wurtzite-stannite Ag2HgSnSe4, hydrogen interstitial, under the most favorable growth conditions for the defect by r²SCAN+rVV10 with HSE06 band edges => defect formation energy E^f for a mid-gap Fermi level 0.96 eV